Computed values

## P63/mmc Mg(0001) on P-4m2 Si3Ge(112) [diamond structure (110)]
r2SCAN+rVV10 with HSE06 band edges results
remark: this method failed a lab check: a barrier's change between two metals on one substrate
electron barrier height: 0.344 eV
hole barrier height: 0.481 eV

## Ru(10-11) (P6<sub>3</sub>/mmc) on a ZnS(110) (F-43m) substrate
r2SCAN+rVV10 with HSE06 band edges results
remark: this method failed a lab check: a barrier's change between two metals on one substrate
electron barrier height: 0.867 eV
hole barrier height: 2.54 eV